O vacancy with 2 N in place of 2 O beside it near the interface of monoclinic HfO2(001) on amorphous SiO2, d = 0.2 Å from interface 1 into m-HfO2 by hybrid DFT (HSE06) (remark: one site in one model; involves a charge at which two N have bonded as N2 or its anion; the defect moves or rebonds away from this site; includes a wider rearrangement of the stack; this method missed its lab check) -> trap level E_t(+2/0) above E_V of monoclinic HfO2 2.69 eV